Simulation summary

At the RPBE ΔSCF on r²SCAN+rVV10 geometries level, an N atom (bonded to 2 C and Si, and to Mo of the surface) of intact adsorbed SiH3(NEt2) on Mo(110) (clean surface) (coverage 0.89 × 10¹⁴ cm⁻²) (remark: not checked against measurements; at best metastable, as a reacted form is lower) shows a core-level N 1s binding-energy shift (relative to N bonded to 2 C and Si in gaseous SiH3(NEt2), after adding the adsorbate-free surface's work function) of -0.77 eV. According to HSE06 ΔSCF on r²SCAN geometries, the complex formed by F incorporated on the O sublattice and N incorporated on the O sublattice in B1 magnesium oxide (charge 0, atom: N with 6 Mg at 2.04 to 2.08 Å, part of the defect) (remark: such values missed their lab check) has a N 1s core-level binding energy shift relative to substitutional N on the O site in charge state -1 of 0.56 eV. At the r²SCAN ΔSCF on r²SCAN+rVV10 geometries level, an N atom (bonded to 2 C and Zr; one of 2 alike) of intact adsorbed Zr(NEtMe)4 on hydroxylated monoclinic ZrO2(-111), with 4.5 bridging OH per nm² (coverage 0.75 per nm²) (remark: not checked against measurements; a bond of the surface opens) shows a ΔE_B(N 1s) relative to N bound to 2 C and Zr in TEMAZr vapor of -0.51 eV, an initial-state part of the N 1s shift (relative to N bonded to 2 C and Zr in gaseous Zr(NEtMe)4) of 0.42 eV and a final-state (screening) part of the N 1s shift (relative to N bonded to 2 C and Zr in gaseous Zr(NEtMe)4) of -0.93 eV. According to r²SCAN ΔSCF on r²SCAN+rVV10 geometries, an N atom (bonded to 3 F, and to W of the surface) of intact adsorbed NF3 on W(110) (clean surface) (coverage 0.88 × 10¹⁴ cm⁻²) (remark: not checked against measurements; at best metastable, as a reacted form is lower) has a N 1s BE shift from N with 3 bonded F neighbors in NF3 vapor (WF of the adsorbate-free surface added) of -4.32 eV, an initial-state N 1s binding energy shift (vs. N bound to 3 F in gaseous NF3, work function of the adsorbate-free surface added) of 1.34 eV and a final-state (FS) term of the N 1s CLS (ref. N bound to 3 F in NF3 gas, adsorbate-free surface WF added) of -5.66 eV.